DFT results

Ga4Au4Ba3(112) slab in Immm by r²SCAN -> work function 3.05 eV
NaAl4W3Re4O27 in Pmc21, (110) surface by r²SCAN -> surface energy 1.12 J/m2